Simulation summary

With HISS, we obtain for a 2D form of Cu2SnBr6 (R-3) (2-layer slab) an E_vac − E_VBM of 7.3 eV.
Calculations on a (101)-oriented surface of BeCu2I4 (I-42m) (thickness t = 5.3 Å) with HISS+SOC yield an E_vac − E_VBM of 6.5 eV.
Calculations on a (0001)-oriented surface of YF3 (P-3c1) (thickness t = 10.4 Å) with SCAN+rVV10 yield an E_vac − E_VBM of 9.3 eV.
Calculations on a sheet of SnGeSe2 (P21/m) (2 layers) with r²SCAN yield an E_vac − E_VBM of 4.8 eV.